{"compound": "ferroelectric LiTaO₃", "space_group": "R3c, #161", "system": "Ruᵢ", "method": "DD-RSH-CAM", "remark": "a lower state may be missing; a further charge may be stable; this method missed its lab check", "lower end of the stable charge-state range [e]": 0.00}
{"compound": "an O vacancy in amorphous In-Zn oxide (In:Zn = 1:3)", "system": "mean over sites", "method": "DD-PBE0", "remark": "a learned potential made the glass; not checked against measurements; leaves out sites that trap nothing, so probably too deep for the whole film; some of its traps are shallow in r2SCAN, and may ionise in a larger cell", "trap depth Ec − Et (0/+2) [eV]": 0.01, "depth of the ε(+2/0) transition level below the CBM, after any downhill hop at each charge [eV]": -0.11, "E_CBM − E(+2/0) with both charge states at the same site [eV]": 0.16}